{"compound": "methylated amorphous SiO2 (a model of SiOCH), with 2.8 Si-CH3 and 1.4 OH per nm²", "system": "RuO4 adsorbed on a full inhibitor layer of octylphosphonic acid (bound by OctPO3H2 + OH* → PC8H18O3* + H2O; 0.7 per nm²), 1.45 nm² cell", "method": "transition-state theory on r2SCAN+rVV10", "remark": "not checked against measurements; one patch of a glass that a learned potential made; the slab may have a lower form; with estimated vibrations", "activation energy of non-dissociative desorption at 250 °C (Arrhenius) [eV]": 0.40, "log10 of the pre-exponential factor for molecular desorption in s⁻¹ at 250 °C": 15.4, "log10[k_des,mol (s⁻¹)] at 150 °C": 10.6, "log10[k_des,mol (s⁻¹)] at 250 °C": 11.6, "log10[k_des,mol (s⁻¹)] at 350 °C": 12.2}